Computed values

1. melt-quenched amorphous InGaZnO4 (quench rate 3 K/ps), 24 Ga atoms, pristine, quenched model 2: DFT-r2SCAN (remark: such values missed their lab check; a learned potential made the glass) absolute gallium-71 quadrupolar coupling C_Q averaged over all gallium atoms 17.6 MHz, average absolute ⁷¹Ga NQCC (C_Q) across the 21 sites bonded to 4 O atoms 17.2 MHz, average absolute ⁷¹Ga NQCC (C_Q) across the 3 sites bonded to 5 O atoms 20.1 MHz